{"compound": "Ag₂KSbS₃", "space_group": "P-1", "method": "r2SCAN", "cohesive energy [eV per atom]": 3.11}
{"compound": "NbCuK₂S₄", "space_group": "Fddd", "method": "r2SCAN", "cohesive energy [eV per atom]": 4.21}
{"compound": "Rb₃Ti₃O₂₀P₅", "space_group": "Pca2₁", "method": "r2SCAN+rVV10", "cohesive energy [eV per atom]": 5.77}
{"compound": "In₃Ru", "space_group": "P4₂/mnm", "method": "r2SCAN+rVV10", "cohesive energy [eV per atom]": 3.89}
{"compound": "KGaSnSe4", "space_group": "I222", "method": "r2SCAN", "cohesive energy [eV per atom]": 3.28}
{"compound": "K₂B₄O₇", "space_group": "P-1", "method": "r2SCAN+rVV10", "cohesive energy [eV per atom]": 6.22}
{"compound": "EuTiO3", "space_group": "Pm-3m", "method": "r2SCAN", "cohesive energy [eV per atom]": 6.53}
{"compound": "tetragonal LaC₂", "space_group": "I4/mmm", "method": "r2SCAN+rVV10", "cohesive energy [eV per atom]": 6.88}
{"compound": "Ba2CuTeO6", "space_group": "C2/m", "method": "r2SCAN", "cohesive energy [eV per atom]": 4.73}
{"compound": "NaYbS2", "space_group": "R-3m", "method": "r2SCAN+rVV10", "cohesive energy [eV per atom]": 4.31}
{"compound": "Nb3Br8", "space_group": "R-3m", "method": "r2SCAN", "cohesive energy [eV per atom]": 3.85}
{"compound": "AlB2-type LuB2", "space_group": "P6/mmm", "system": "on the r2SCAN structure", "method": "RPA", "cohesive energy [eV per atom]": 5.73}
{"compound": "BaTe4O9", "space_group": "C2/c", "method": "r2SCAN", "cohesive energy [eV per atom]": 4.07}
{"compound": "inyoite (CaB₃O₃(OH)₅·4H₂O)", "method": "r2SCAN", "cohesive energy [eV per atom]": 4.55}
{"compound": "orthorhombic GeS", "space_group": "Pnma", "method": "r2SCAN", "cohesive energy [eV per atom]": 3.67, "experiment": "cohesive energy 715 kJ/mol (heats of formation)"}
{"compound": "C15 Al₂Sc", "system": "r2SCAN-optimized structure", "method": "RPA", "cohesive energy [eV per atom]": 3.96}
{"compound": "tetragonal Mn₂B", "space_group": "I4/mcm", "method": "r2SCAN+rVV10", "cohesive energy [eV per atom]": 4.72}
{"compound": "B2 IrSc", "space_group": "Pm-3m", "method": "r2SCAN", "cohesive energy [eV per atom]": 6.70}
{"compound": "B1 RbCl", "method": "r2SCAN+rVV10", "cohesive energy [eV per atom]": 3.35, "experiment": "cohesive energy 3.3 eV per atom"}
{"compound": "zinc-blende BP", "space_group": "F-43m", "system": "on the r2SCAN structure", "method": "diffusion Monte Carlo", "cohesive energy [eV per atom]": 5.20, "experiment": "cohesive energy 5.04 eV per atom (heats of formation)"}
{"compound": "AgI", "space_group": "F-43m", "method": "r2SCAN+rVV10", "cohesive energy [eV per atom]": 2.56, "experiment": "AgI (phase not stated): cohesive energy 109 kcal/mol"}
{"compound": "Ca₁₀Ge₁₆B₆O₅₁", "space_group": "Pba2", "method": "r2SCAN+rVV10", "cohesive energy [eV per atom]": 5.74}
{"compound": "OsGe2", "space_group": "C2/m", "method": "r2SCAN+rVV10", "cohesive energy [eV per atom]": 5.65}
{"compound": "rock-salt LiH", "method": "r2SCAN+rVV10", "cohesive energy [eV per atom]": 2.46, "experiment": "cohesive energy 112.5 kcal/mol (298 K)"}
{"compound": "Lu", "space_group": "P63/mmc", "method": "r2SCAN+rVV10", "cohesive energy [eV per atom]": 4.59, "experiment": "cohesive energy 427.6 kJ/mol (atomisation enthalpy)"}
{"compound": "beta-Ga₂O₃", "space_group": "C2/m", "method": "r2SCAN", "cohesive energy [eV per atom]": 4.88, "experiment": "cohesive energy 4.9031 eV per atom (β, monoclinic, 0 K)"}
{"compound": "AgZr₂", "space_group": "I4/mmm", "system": "r2SCAN-optimized structure", "method": "RPA", "cohesive energy [eV per atom]": 4.98}
{"compound": "rutile SnO2", "space_group": "P42/mnm", "method": "r2SCAN+rVV10", "cohesive energy [eV per atom]": 5.01, "experiment": "cohesive energy 1381.1 kJ/mol, or 4.7714 eV per atom (standard enthalpy of atomisation at 298 K)"}
{"compound": "TiOBr", "space_group": "Pmmn", "method": "r2SCAN", "cohesive energy [eV per atom]": 5.35}
{"compound": "CuMnO2", "space_group": "C2/m", "method": "r2SCAN+rVV10", "cohesive energy [eV per atom]": 4.87}
{"compound": "Heusler SnTiRu₂", "space_group": "Fm-3m", "system": "r2SCAN-optimized structure", "method": "RPA", "cohesive energy [eV per atom]": 5.93}
{"compound": "K₄GeP₄S₁₂", "space_group": "C2/c", "method": "r2SCAN", "cohesive energy [eV per atom]": 3.47}